{"formula": "a free-standing (001) film of 5 cation layers cut from antipolar orthorhombic (Pbca) ZrO2", "case": "indexed on a 10.1 × 5.3 × 5.1 Å cell, bare", "xc": "r2SCAN+rVV10", "remark": "not checked against measurements", "surface stress f along the 5.26 Å cell axis (f > 0 for tension) [N/m]": 0.82, "surface stress in the in-plane direction orthogonal to the 5.26 Å edge of the surface cell (positive values tensile) [N/m]": 1.07, "shear surface stress abs(f12) (axis 1 along the 5.26 Å lattice vector) [N/m]": 0.00}